First-principles data

## rhombohedral CoRu3Sc2 (R-3m, #166), neutral vacancy on the cobalt sublattice (V_Co), 24 atoms per supercell
r²SCAN results
density of states within about 0.4 eV of the Fermi level: 0.852 states/eV per atom
spin polarisation near the Fermi level: -17.52 %
net spin moment of the cell: 2.215 μB
largest spin moment on one atom: 1.448 μB

## (10-10)-oriented trigonal Zn2MgO3 surface (P-3m1, #164), 10.4 Å thick
HSE12 results
remark: doubtful: it includes the strain energy of another functional's geometry
surface energy: 2.5 J/m2

## tetragonal ordered Sn0.75Si0.25O2 (P-4m2, #115)
MACE-MPA-0 (machine-learned potential) results
volume: 26 Å³/atom

## (11-20)-oriented rhombohedral Ni2PdPt surface (R3m, #160), 5.3 Å thick
r²SCAN results
density of states within about 0.2 eV of the Fermi level: 0.750 states/eV per atom
spin polarisation near the Fermi level: -54.62 %
largest spin moment on one atom: 1.191 μB

## trigonal Ti4CP2N (P-3m1, #164), arsenic substitutional on phosphorus (As_P), sublattice concentration 1/8
PBEsol results
substitution energy: 0.6 eV

## La4Br5Cl (C2/m), (010) surface, 6.0 Å film
WC results
work function: 2.5 eV

## monoclinic ZnNa2GeO4 (Pc, #7)
PBEsol results
calculated widest gap near the Fermi level: 2.659 eV
calculated gap between filled and empty levels: 2.659 eV

## monoclinic MoNbS2Se2 (Pm, #6), arsenic substitutional on selenium (As_Se) (site 4 of 4), sublattice concentration 1/8
MACE-MPA-0 (machine-learned potential) results
remark: doubtful: it includes the strain energy of another functional's geometry
substitution energy: 1.3 eV

## VSn4Se10 (C2/m)
rVV10 results
lattice constant a: 23.45 Å
lattice constant b: 3.878 Å
lattice constant c: 9.028 Å
density: 5.649 g/cm³
mean distance to the nearest neighbour: 2.705 Å
β of the conventional cell: 109.6 °

## Cr3MnGa2 (P4mm)
PBEsol results
density of states within about 0.4 eV of the Fermi level: 0.793 states/eV per atom

## (10-10)-oriented rhombohedral MoTa6 surface (R-3, #148), 10.5 Å thick
r²SCAN results
surface energy: 2.9 J/m2

## monoclinic H2MnPCO6 (C2/m, #12), arsenic substitutional on phosphorus (As_P), sublattice concentration 1/4
HSE06 results
calculated widest gap near the Fermi level: 4.362 eV
calculated gap between filled and empty levels: 4.362 eV
net spin moment of the cell: 20 μB
largest spin moment on one atom: 4.470 μB